Ni5Cu2Ga in I4/mmm / PBEsol / N(E) within ~0.4 eV of EF: 1.031 states/eV per atom / spin polarization near EF: -19.89 % / largest on-site spin moment: 0.289 Bohr magnetons
KLiZnTe2 in I-4m2, (100) surface plane, 17.3-Å-thick slab / PBEsol / electron affinity: 3.11 eV
TaCuZn2 in P4mm / PET-OMat-S (machine-learned potential) / polycrystalline shear modulus in the Voigt-Reuss-Hill approximation: 56.82 GPa / Young's modulus (Voigt–Reuss–Hill average): 147.2 GPa / single-crystal elastic constant C11: 187.3 GPa / single-crystal elastic constant C12: 89.31 GPa / single-crystal elastic constant C13: 97.17 GPa / single-crystal elastic constant C33: 145.4 GPa
Au9AgIn2 in P4/mmm, neutral gold monovacancy (site 4 of 4), 24-site supercell, all Δμ = 0 relative to the elemental phases / MACE-MPA-0 (machine-learned potential) / ΔEf: 0.34 eV
Rh2NiAl4 in R-3m, neutral Ni vacancy, 28-atom cell, from the pure elements / r²SCAN+rVV10 / ΔEf: 1.62 eV
Cs2CaI4 in I4/mmm, substitutional chlorine impurity at the iodine site (2-fold site), 1 out of 20 / DD-r²SCANH / theoretical largest Eg near the Fermi energy: 6.356 eV / theoretical energy separation between the highest filled and lowest empty states: 6.356 eV
CoNi5Al9 in R3 / PET-OMat-S (machine-learned potential) / volume per atom: 13.8 A^3/atom
CuAl2-type Ta2Ni, substitutional germanium impurity at the nickel site, dopant: Ge, 12.5% / rev-vdW-DF2 / N(E) within ~0.4 eV of EF: 0.882 states/eV per atom